formula; symmetry; system; theory; remark; result
Ag12Sn3Sb; Pmm2; -4.5% uniaxial strain along [100], other dimensions held; r²SCAN; -; "mean distance to the nearest neighbour 2.868 Å; shortest distance from Ag to its first shell of neighbours 2.853 Å; longest distance from Ag to its first shell of neighbours 3.119 Å"
WMoO6; -; 2D slab, biaxial strain ε∥ = -3%; GGA-PBE; -; "mean distance to the nearest neighbour 1.787 Å; height between the outermost atoms 6.871 Å; shortest distance from W to its first shell of neighbours 1.692 Å; longest distance from W to its first shell of neighbours 1.907 Å"
Al2Au; Fm-3m, no. 225; lattice parameters set to Al2Cu values; GGA-PBEsol; -; "mean distance to the nearest neighbour 2.481 Å; mean distance from the Au site to its 8 nearest neighbours 2.481 Å"
HgCdSnSe2S2; C2; on the lattice of HgZnSnSe2S2; GGA-PBEsol; -; "mean distance to the nearest neighbour 2.479 Å; mean distance from the Cd site to its 4 nearest neighbours 2.556 Å"
MgCuP; Pnma, no. 62; +2% equibiaxial strain in (100), other strain components zero; GGA-PBEsol; -; "mean distance to the nearest neighbour 2.485 Å; shortest distance from P to its first shell of neighbours 2.422 Å; longest distance from P to its first shell of neighbours 2.781 Å"
ytterbium monosulfide; Fm-3m, no. 225; lattice parameters set to YbSe values; GGA-PBE; doubtful; "mean distance to the nearest neighbour 2.952 Å; mean distance from the S site to its 6 nearest neighbours 2.952 Å"
GeSi2O6; C222, no. 21; +3% strain along the [001] axis, no transverse cell relaxation; LDA; -; "mean distance to the nearest neighbour 1.632 Å; shortest distance from O to its first shell of neighbours 1.618 Å; longest distance from O to its first shell of neighbours 1.731 Å"
WSeTe; -; 2D slab, biaxial strain ε∥ = +4.8%; r²SCAN; -; "mean distance to the nearest neighbour 2.646 Å; height between the outermost atoms 3.346 Å; shortest distance from Se to its first shell of neighbours 2.596 Å; longest distance from Se to its first shell of neighbours 2.596 Å"
zinc-blende InP; F-43m; -4.5% biaxial strain in the (001) plane, other dimensions held; GGA-PBE; -; "mean distance to the nearest neighbour 2.502 Å; shortest distance from P to its first shell of neighbours 2.502 Å; longest distance from P to its first shell of neighbours 2.502 Å"
Pb3Si2C3; P3m1, no. 156; lattice parameters set to Ge3Si2C3 values; rev-vdW-DF2; -; "mean distance to the nearest neighbour 1.946 Å; mean distance from the Pb site to its first shell of neighbours 2.313 Å"
HfCoPtSi2; Cmme, no. 67; lattice parameters set to HfCoNiSi2 values; r²SCAN; -; "mean distance to the nearest neighbour 2.325 Å; mean distance from the Pt site to its 4 nearest neighbours 2.360 Å"
BaSrZr2S6; P-6m2, no. 187; lattice parameters set to BaSrTi2S6 values; GGA-PBE; -; "mean distance to the nearest neighbour 2.690 Å; mean distance from the Zr site to its 6 nearest neighbours 2.524 Å"
molybdenum trisulfide; -; 2D slab; GGA-PBE; -; "mean distance to the nearest neighbour 2.194 Å; height between the outermost atoms 7.018 Å; lattice constant a 4.434 Å; mean distance from the S site to its first shell of neighbours 2.272 Å"
Fe2Ni; P-3m1, no. 164; -; GGA-PBE; doubtful; mean distance to the nearest neighbour 2.521 Å
CdGeP2; R3m; on the lattice of CdSnP2; GGA-PBEsol; -; "mean distance to the nearest neighbour 2.432 Å; mean distance from the Ge site to its 4 nearest neighbours 2.510 Å"
CdCoO2; R-3m, no. 166; +3.6% equibiaxial strain in (0001), other strain components zero; GGA-PBEsol; -; "mean distance to the nearest neighbour 2.226 Å; shortest distance from O to its first shell of neighbours 2.174 Å; longest distance from O to its first shell of neighbours 2.380 Å"
Al2AsP; P3m1, no. 156; lattice parameters set to Ga2AsP values; GGA-PBEsol; -; "mean distance to the nearest neighbour 2.388 Å; mean distance from the Al site to its 4 nearest neighbours 2.403 Å"
MnFeNi2; Pmm2, no. 25; -3.6% strain along the [100] axis, no transverse cell relaxation; GGA-PBEsol; doubtful; "mean distance to the nearest neighbour 2.355 Å; shortest distance from Fe to its first shell of neighbours 2.355 Å; longest distance from Fe to its first shell of neighbours 2.513 Å"
InGaAlSb3; P3m1, no. 156; sheared by +2.25% between the [1-100] and [0001] axes; GGA-PBE; -; "mean distance to the nearest neighbour 2.720 Å; shortest distance from Ga to its first shell of neighbours 2.703 Å; longest distance from Ga to its first shell of neighbours 2.737 Å"
Ni6Si2Ge; P-6, no. 174; lattice parameters set to Pd6Si2Ge values; GGA-PBEsol; -; "mean distance to the nearest neighbour 2.414 Å; mean distance from the Ni site to its first shell of neighbours 2.673 Å"
Hf3ZrSe8; -; 2D slab, biaxial strain ε∥ = +1.5%; GGA-PBE; -; "mean distance to the nearest neighbour 2.698 Å; height between the outermost atoms 3.102 Å; shortest distance from Hf to its first shell of neighbours 2.696 Å; longest distance from Hf to its first shell of neighbours 2.700 Å"
Na12Au2CuAgO8; Amm2, no. 38; -3% equibiaxial strain in (001), other strain components zero; GGA-PBE; -; "mean distance to the nearest neighbour 2.108 Å; shortest distance from O to its first shell of neighbours 1.799 Å; longest distance from O to its first shell of neighbours 2.433 Å"
Mg5In; R32; on the lattice of Mg5Au; GGA-PBEsol; -; "mean distance to the nearest neighbour 3.009 Å; mean distance from the In site to its 12 nearest neighbours 3.035 Å"
Fe7Co4Ni3; P4/mmm, no. 123; +2% strain along the [001] axis, no transverse cell relaxation; GGA-PBE; -; "mean distance to the nearest neighbour 2.489 Å; shortest distance from Co to its first shell of neighbours 2.450 Å; longest distance from Co to its first shell of neighbours 3.130 Å"
CoNiSi2; Pmn2_1, no. 31; lattice parameters set to PtNiSi2 values; GGA-PBEsol; -; "mean distance to the nearest neighbour 2.336 Å; mean distance from the Co site to its 10 nearest neighbours 2.571 Å"
InAl2Sb3; I-4m2; on the lattice of GaAl2Sb3; r²SCAN; -; "mean distance to the nearest neighbour 2.650 Å; mean distance from the In site to its 4 nearest neighbours 2.752 Å"
PdTaNbS6; Cm, no. 8; +2.25% strain along the [010] axis, no transverse cell relaxation; PBE+D3(BJ); -; "mean distance to the nearest neighbour 2.404 Å; shortest distance from Ta to its first shell of neighbours 2.487 Å; longest distance from Ta to its first shell of neighbours 2.586 Å"
RuCo5Cu; P-6m2, no. 187; sheared by +3.6% between the [0001] and [1-100] axes; GGA-PBE; -; "mean distance to the nearest neighbour 2.459 Å; shortest distance from Co to its first shell of neighbours 2.404 Å; longest distance from Co to its first shell of neighbours 2.660 Å"
PdSnSb2; R3m, no. 160; sheared by +1.5% between the [11-20] and [1-100] axes; GGA-PBEsol; -; "mean distance to the nearest neighbour 2.649 Å; shortest distance from Pd to its first shell of neighbours 2.585 Å; longest distance from Pd to its first shell of neighbours 2.614 Å"
LaYTi2O6; P4/mmm, no. 123; lattice parameters set to LaYAl2O6 values; GGA-PBE; -; "mean distance to the nearest neighbour 2.037 Å; mean distance from the Ti site to its 6 nearest neighbours 1.884 Å"
SnHf3O8; Immm, no. 71; lattice parameters set to SnGe3O8 values; GGA-PBEsol; -; "mean distance to the nearest neighbour 1.926 Å; mean distance from the Hf site to its 6 nearest neighbours 1.951 Å"
Al4Te2SeS; -; sheet; GGA-PBEsol; -; "mean distance to the nearest neighbour 2.501 Å; height between the outermost atoms 5.077 Å; lattice constant a 3.849 Å; lattice constant b 6.658 Å; mean distance from the Al site to its 4 nearest neighbours 2.542 Å"